Simulation summary

ordered Hf₀.₂₅Zr₀.₅Ti₀.₂₅N (space group Pmm2); rSCAN; near-Fermi-level density of states (DOS, window half-width ≈ 0.4 eV): 0.366 states/eV per atom
ordered TiSi₀.₅Ge₀.₅ (space group Cmmm); PET-MAD-S 1.6 (machine-learned potential); formation enthalpy: -0.51 eV atom⁻¹
Al₂Cu (110) surface (space group Pmmm), 6.5-Å-thick slab; DFT-PBEsol; work function: 4.34 eV
Zr₂SnPtS₈ (space group C2/m), nanosheet, N = 2 layers; r2SCAN+D3(BJ) (remark: doubtful); electron effective mass: 0.47 m₀
SnBiSbTe₄ (space group R-3m); r2SCAN+rVV10; hole effective mass (harmonic mean over directions): 0.150 m₀
SrH₂ (111) surface (space group Fm-3m), 10.2-Å-thick slab; PET-OMAD-S (machine-learned potential); surface energy: 0.37 J/m^2
MoP (space group P3m1), sulfur-for-phosphorus substitution (S_P), 1/18 substitution; DFT-r2SCAN; near-Fermi-level density of states (DOS, window half-width ≈ 0.4 eV): 0.358 states/eV per atom
PbSi₅Ge₃C₃ (space group Cm); rSCAN; near-Fermi-level density of states (DOS, window half-width ≈ 0.4 eV): 0.141 states/eV per atom
Ti2Ag (space group I4/mmm), (001) surface, 11.8 Å film; DFT-r2SCAN; near-Fermi-level density of states (DOS, window half-width ≈ 0.2 eV): 1.461 states/eV per atom
ordered In₀.₅Al₀.₅P₀.₅As₀.₅ (11-20) surface (space group P3m1), 6.2-Å-thick slab; DFT-PBE; ionisation energy: 5.39 eV
WGeSi, (110)-cut slab, ca. 9 Å thick; DFT-PBE; work function: 4.37 eV
SbSBr (space group Pnma), As substituting for S, 1 in 8; PBE+D3 (remark: doubtful: it includes the strain energy of another functional's geometry); substitutional energy: 1.65 eV
Ag₂ZnSiSO₃ (space group Pc); MACE-MPA-0+D3(BJ) (machine-learned potential) (remark: doubtful: the cell and its end members may not have kept one structure); mixing energy relative to Ag₂ZnSiO₄ and Ag₂ZnSiS₄ in the Pc structure: -2.257 meV/atom
FeNi₂O₄ (space group Fd-3m); DFT-PBEsol (remark: doubtful); formation enthalpy: -0.89 eV atom⁻¹
ZrSnTe (space group P4/nmm); LDA (VWN) (remark: doubtful); near-Fermi-level density of states (DOS, window half-width ≈ 0.2 eV): 0.218 states/eV per atom
HfAlN (space group Pmn2₁), carbon-for-nitrogen substitution (C_N), 25% C-doped; DFT (LDA); near-Fermi-level density of states (DOS, window half-width ≈ 0.4 eV): 0.182 states/eV per atom